First-principles data

Task: estimate the optB88-vdW//r2SCAN+rVV10 result for the reaction [C5H14NSi]* + AlCl3 → Cl* + [C5H14NSi]AlCl2* at a full inhibitor layer of (dimethylamino)trimethylsilane (bound by SiMe3(NMe2) → SiC5H14N* + ½ H2; 2.0 per nm²) on bare W(110) surface (simulation cell cross-section 1.48 nm²) (remark: not checked against measurements; other bonds change too).
Answer: energy change of reaction from isolated reactants to adsorbed products -2.03 eV

Task: estimate the rev-vdW-DF2//r2SCAN+rVV10 result for the reaction N-H* + Si2Cl6 → N-Si(SiCl3)Cl2* + HCl on amorphous Si3N4 with surface densities of 4.3 NH2 and 4.3 NH per nm² (simulation cell cross-section 1.16 nm²) (remark: not checked against measurements; its edge-sharing tetrahedra may be unusually reactive; one patch of a glass that a learned potential made; the adsorbed by-product has given its proton to another atom; the slab has a lower form).
Answer: energy change of reaction from isolated reactants to adsorbed products -1.12 eV and E_des of the gaseous product 0.81 eV

Q: What does r2SCAN+rVV10//rev-vdW-DF2 give for the reaction CH3C(O)NCH* → CH3C(O)NC* + H* on Rh(111) (remark: not checked against measurements; the slab's lower magnetic state isn't used)?
A: The reaction energy at infinite separation of the adsorbed species is -0.38 eV.

Q: What does optB88-vdW//rev-vdW-DF2 give for the reaction cyclo[CH(SiH2)CHCHCHCH]* → cyclo[CH(SiH)CHCHCHCH]* + H* on Ni/Si-terminated NiSi(010) (axes b < a < c) (remark: not checked against measurements)?
A: The reaction energy at infinite separation of the adsorbed species is -0.22 eV.

Task: estimate the rev-vdW-DF2//r2SCAN+rVV10 result for the reaction Cl* + GeH4 → H* + GeH3Cl on Si0.5Ge0.5(100)-(2×1), with one Cl on each dimer atom (1.22 nm² cell) (remark: not checked against measurements; one random arrangement of the alloy).
Answer: energy change of reaction from isolated reactants to adsorbed products 0.10 eV, reaction energy to the fully separated products, referenced to the separated reactants 0.07 eV and E_des of the gaseous product -0.02 eV

Task: estimate the r2SCAN+rVV10//rev-vdW-DF2 result for CH3C(C)C* → CH3CC* + C* on Ru(0001) (remark: not checked against measurements).
Answer: reaction energy at infinite separation of the adsorbed species -0.40 eV

Q: What does PBE0-D3(BJ) on r2SCAN+rVV10 geometries give for the reaction Si-O + H2 → Si-H + H-O of one molecule with one Si-O bond in porous organosilicate glass (SiCOH) with a CH3:Si ratio of 2:3 (Si27C18O45H54 model) (local geometry of one site picked for low-energy transition and final states: 1.64 Å bond from the attacked Si (3 O and 1 C ligands) to the leaving O (bound to 2 Si, 128° apart)) (remark: the same calculation in r2SCAN+rVV10 missed its lab check on reaction energies; the glass is a bond-switching model)?
A: The overall reaction energy from the free gas molecule and guest-free glass to the product (negative if downhill) is 0.87 eV.

Task: estimate the rev-vdW-DF2//r2SCAN+rVV10 result for the reaction Ru(EtCp)2 → C14H17Ru* + H* (by C-H scission, on the surface's metal atoms; Ru(EtCp)2 = bis(ethylcyclopentadienyl)ruthenium) at a full inhibitor layer of acetylacetone (enol) (bound by Hacac → C5H7O2* + ½ H2; 3.4 per nm²), less one molecule per cell, on bare TiN(100) surface (simulation cell cross-section 1.78 nm²) (remark: not checked against measurements; a product has no bond to the surface, and might desorb).
Answer: energy change of reaction from isolated reactants to adsorbed products 1.17 eV

Q: What does optB88-vdW//r2SCAN+rVV10 give for the reaction O-[C6H15Si]* + MoCl5 → O-MoCl4* + [C6H15Si]Cl at a full inhibitor layer of butyl(dimethylamino)dimethylsilane (bound by SiMe2(nBu)(NMe2) + H* → SiC6H15* + C2H7N; 2.7 per nm²) on amorphous Al2O3 with 7.2 OH per nm² (1.11 nm² cell) (remark: not checked against measurements; one patch of a glass that a learned potential made; the slab has a lower form)?
A: The energy change of reaction from isolated reactants to adsorbed products is -0.20 eV.

Task: estimate the rev-vdW-DF2 result for the loss of one O atom from adsorbed CCHCHCHCO to the Ni(111) surface, leaving CCHCHCHC* and O* (remark: not checked against measurements).
Answer: reaction energy at infinite separation of the adsorbed species -0.65 eV

Task: estimate the rev-vdW-DF2 result for the reaction CH3OH* + F* → CH3O* + HF* on Mo(110) (remark: not checked against measurements).
Answer: reaction energy at infinite separation of the adsorbed species 0.11 eV

Task: estimate the r2SCAN+rVV10 result for the reaction MoCl5 → MoCl4* + Cl* (opening one of the surface's Si-Si bonds) on Si(100)-2×1:H, with a single H on every dimer atom (simulation cell cross-section 1.18 nm²) (remark: not checked against measurements).
Answer: energy change of reaction from isolated reactants to adsorbed products -0.68 eV